Calculated properties

With r2SCAN+rVV10, we obtain for Si(100)-(2×1) with one Cl on each dimer atom and adsorbed TaF₅ (coverage 0.85 per nm², intact) (remark: at best metastable, as a reacted form is lower in r2SCAN+rVV10) a shortest Ta-Cl bond length between adsorbate and surface of 2.79 angstrom and a maximum change in Ta–F bond length upon adsorption of -0.044 angstrom.